Computed values

Formula	Symmetry	System	Method	Average DOS within approximately ±0.2 eV of the Fermi level [states/eV per atom]	Spin polarisation in the vicinity of the Fermi level [%]	Highest spin moment of any atom [μ_B]
AlCuRbN₂	P4̄m2	biaxially strained by +1% in the (001) plane	LDA	0.375	35.56	0.308